Calculated properties

Task: estimate the r2SCAN meta-GGA result for orthorhombic ordered Sn0.5Si0.5N in Ima2.
Answer: longest distance from N to its first shell of neighbours 1.792 Å

Task: estimate the HSE06 hybrid DFT result for monoclinic Ga2B3N5 in Cm (-1.5% (010) biaxial strain).
Answer: longest distance from N to its first shell of neighbours 1.673 Å and strain normal to the (010) plane 0.654 %

Task: estimate the r2SCAN meta-GGA result for orthorhombic RhN2 (rhodium pernitride) in Pnnm (uniaxial strain ε = -0.8% along [010]).
Answer: longest distance from N to its first shell of neighbours 1.303 Å and mean transverse strain 0.128 %

Task: estimate the HSE06+D3 result for triclinic C14H14Cl2HgN2O in P-1.
Answer: longest distance from N to its first shell of neighbours 1.402 Å